[rev-vdW-DF2] Mo₄SiCN₂ (Pmm2): DOS within ~0.2 eV of E_F = 0.408 states/eV per atom
[HSE06] manganese nickel sulfide MnNi₃S₄ (P4̄3m): DOS within ~0.2 eV of E_F = 0.319 states/eV per atom, arithmetic mean of the Voigt and Reuss shear moduli = 32.89 GPa, E_VRH = 86.25 GPa, C11 = 147.6 GPa, C12 = 40.47 GPa, C44 = 23.46 GPa
[HSE12] palladium gold oxide PdAuO₂ (R3̄m), on the lattice of PdGaO2: DOS within ~0.2 eV of E_F = 0.642 states/eV per atom, mean magnitude of the group velocity on the Fermi surface = 3.807 10⁵ m/s
[r²SCAN] tantalum cobalt antimonide TaCo₂Sb₂ (P3̄m1): DOS within ~0.2 eV of E_F = 0.597 states/eV per atom
[HSE06] VNi₅ intermetallic (C2/m), +1.5% uniaxial strain along [001], other dimensions held: DOS within ~0.2 eV of E_F = 0.522 states/eV per atom, elastic strain energy = 2.470 meV/atom, uniaxial stress (tension positive) = 4.933 GPa
[HSE06] Y2Pt2Te (P-6m2): DOS within ~0.2 eV of E_F = 0.720 states/eV per atom
[r2SCAN+D3(BJ)] yttrium silver oxide Y₂AgO₂ (I4/mmm): DOS within ~0.2 eV of E_F = 0.177 states/eV per atom
[r²SCAN] Mg₂Ni₃In intermetallic (R3̄m): DOS within ~0.2 eV of E_F = 0.610 states/eV per atom, ħω_p (directional average) = 3.642 eV, basal-plane Drude plasma energy ħω_p = 3.155 eV, Drude plasma energy ħω_p along the c axis = 4.459 eV, direction-averaged resistivity scaling figure of merit (ρ_0λ) = 15.36 10⁻¹⁶ Ω m², basal-plane ρλ = 19.95 10⁻¹⁶ Ω m²